Computed values

pristine (010) facet of Pnma NiSi (smallest lattice constant b), Ni atom (bonded to 4 C, and to Si and 2 Ni of the surface) of intact adsorbed Ni(CO)4, coverage 0.89 × 10¹⁴ cm⁻²; r²SCAN+rVV10 (remark: the thin slab distorts; the surface is metastable, as it has a lower form; partly dissociated, with a bond stretched by over 18%; at best metastable, as a reacted form is lower); shortest bond length Ni-C 1.77 Å; longest bond length Ni-C 2.13 Å; bond length Ni-Si (to the surface) 2.43 Å; shortest bond length Ni-Ni (to the surface) 2.44 Å; longest bond length Ni-Ni (to the surface) 2.52 Å; height above the adsorbate-free surface's top heavy atom 2.2 Å